{"formula": "cubic MgO", "sg": "No. 225", "case": "Na substitutional on Mg complexed with a Na substitutional on Mg, charge -1, spin 1/2, about C2v symmetry, nucleus: Mg with 6 O at 2.07 to 2.19 Å, 2.19 Å from the atom with the most spin, mean of 2 alike", "xc": "PBEsol on HSE06 geometries", "remark": "HSE06, which gave the structure, may spread the hole too far", "²⁵Mg quadrupolar coupling constant CQ [MHz]": 2.22, "N↑ − N↓ in the atom's Voronoi cell [electrons]": -0.002}
{"formula": "α-Al2O3", "sg": "No. 167", "case": "Mg substitutional on Al complexed with a Zn substitutional on Al, charge +1, spin 3/2, about C1 symmetry, nucleus: Mg with 6 O at 1.93 to 2.33 Å, part of the defect, 2.33 Å from the atom with the most spin", "xc": "PBEsol on HSE06 geometries", "²⁵Mg quadrupolar coupling constant CQ [MHz]": 10.1, "N↑ − N↓ in the atom's Voronoi cell [electrons]": 0.005}